crystal	space group	system	functional	remark	result
4H-SiC	P63mc	As on Si's site next to a vacancy of C, on the hexagonal site of C and the hexagonal site of Si, net spin 0 μB at charge +1 and 1 μB at charge 0	r²SCAN	such values missed their lab check	photoluminescence linewidth at 0 K for recombination of a valence-band hole with the defect in charge state 0 0.36 eV
HZO	Pc	Pt_Hf defect, μ_tot(q = -1) = 1 μB, μ_tot(q = -2) = 0 μB, q = -2 in a metastable atomic configuration	HSE06	one vibration describes it poorly; the host also self-traps holes; such values missed their lab check	photoluminescence linewidth at 0 K for recombination of a valence-band hole with the defect in charge state -2 0.48 eV
beta-Si3N4	P63/m	Si on N's site, on the N site with 3 Si neighbours at a mean 1.73 Å, net spin 1 μB at charge 0 and 0 μB at charge -1, in a metastable form at charge -1	HISS	one charge is never the lowest (negative U); such values missed their lab check	photoluminescence linewidth at 0 K for recombination of a conduction-band electron with the defect in charge state 0 0.61 eV; photoluminescence linewidth at 0 K for recombination of a valence-band hole with the defect in charge state -1 0.60 eV
monoclinic HfO2	P21/c	Re on Hf's site, net spin 3 μB at charge 0 and 2 μB at charge -1	HISS	the host also self-traps holes; such values missed their lab check	photoluminescence linewidth at 0 K for recombination of a valence-band hole with the defect in charge state -1 0.55 eV
monoclinic zirconia	P2₁/c	Mo_Zr defect, net spin moment: 1 μB for charge +1, 2 μB for charge 0	HSE06	the host also self-traps holes; such values missed their lab check	photoluminescence linewidth at 0 K for recombination of a valence-band hole with the defect in charge state 0 0.53 eV
quartz (silica)	P3₂21	nearest-neighbor Fᵢ–Hᵢ pair, net spin moment: 1 μB for charge -1, 0 μB for charge -2	HISS	one charge is never the lowest (negative U); the pair isn't bound at some charges; such values missed their lab check	photoluminescence linewidth at 0 K for recombination of a valence-band hole with the defect in charge state -2 0.71 eV
IGZO	P2/m	nearest-neighbor Si_Ga–V_O pair, with an ordered cation distribution, O site with local environment 2 Ga + 2 Zn, mean neighbour distance 1.99 Å, net spin moment 1 μB when the charge is +2 and 0 μB when it is +1, in a metastable geometry when it is +2	HISS	one charge is never the lowest (negative U); the pair isn't bound at some charges; such values missed their lab check	photoluminescence linewidth at 0 K for recombination of a valence-band hole with the defect in charge state +1 0.48 eV
diamond cubic Si	Fd-3m	C on Si's site next to interstitial H, net spin 0 μB at charge +1 and 1 μB at charge 0	r²SCAN	one charge would lose its carrier to a band; such values missed their lab check	photoluminescence linewidth at 0 K for recombination of a conduction-band electron with the defect in charge state +1 0.10 eV
β-Ga2O3	C2/m	Tc on Ga's site, on the Ga site with 6 O neighbours at a mean 2.00 Å, net spin 2 μB at charge +2 and 3 μB at charge +1	DD-r2SCAN	such values missed their lab check	photoluminescence linewidth at 0 K for recombination of a conduction-band electron with the defect in charge state +2 0.57 eV
Si2N2O	Cmc21	vacancy of O, net spin 1 μB at charge +1 and 0 μB at charge 0	HSE06	one charge is never the lowest (negative U); such values missed their lab check	photoluminescence linewidth at 0 K for recombination of a conduction-band electron with the defect in charge state +1 0.71 eV
wurtzite gallium nitride	-	Moᵢ defect, net spin moment: 3 μB for charge +3, 2 μB for charge +2	DD-r2SCAN	such values missed their lab check	photoluminescence linewidth at 0 K for recombination of a conduction-band electron with the defect in charge state +3 0.41 eV; photoluminescence linewidth at 0 K for recombination of a valence-band hole with the defect in charge state +2 0.42 eV
wurtzite aluminum nitride	-	V_N defect, net spin moment: 0 μB for charge +1, 1 μB for charge 0	HSE06	such values missed their lab check	photoluminescence linewidth at 0 K for recombination of a valence-band hole with the defect in charge state 0 0.56 eV
zinc blende SiGe	-	Wᵢ defect, atomically ordered alloy, net magnetization 1 μB/cell (q = +1), 0 μB/cell (q = 0)	DD-r2SCAN	such values missed their lab check	photoluminescence linewidth at 0 K for recombination of a conduction-band electron with the defect in charge state +1 0.09 eV; photoluminescence linewidth at 0 K for recombination of a valence-band hole with the defect in charge state 0 0.09 eV
α-alumina	R-3c	Fe_Al defect, net spin moment: 5 μB for charge 0, 4 μB for charge -1	HSE06	such values missed their lab check	photoluminescence linewidth at 0 K for recombination of a conduction-band electron with the defect in charge state 0 0.73 eV; photoluminescence linewidth at 0 K for recombination of a valence-band hole with the defect in charge state -1 0.73 eV